[ωB97M-V/SMD//B3LYP-D4] intermediate state in Zr-O bond cleavage by F⁻(aq) in ZrO2 modeled as the cluster Zr(OH)3-OZr(OH)3, no further explicit waters, etchant at 1 mol/L, a path on which the metal first binds the new group; at this point: with the bond whole and a new group other than water on the metal: Wiberg bond index (WBI) for the Zr-O bond to the departing group = 0.80, net atomic charge of the zirconium centre from intrinsic atomic orbitals = 1.77 e, q_IAO(leaving O) = -0.86 e, Wiberg bond order of the new Zr–F bond = 0.59
[ωB97M-V/SMD//B3LYP-D4] the first intermediate in the aqueous cleavage of the Zr-O bond of Zr(OH)3-OZr(OH)3 (a cluster model of ZrO2) by HF, 4 further explicit waters, etchant at 1 mol/L, a path on which the metal first binds the new group; at this point: with the bond whole and a new group other than water on the metal: Wiberg bond index (WBI) for the Zr-O bond to the departing group = 0.80, net atomic charge of the zirconium centre from intrinsic atomic orbitals = 1.73 e, q_IAO(leaving O) = -0.83 e, Wiberg bond order of the new Zr–F bond = 0.66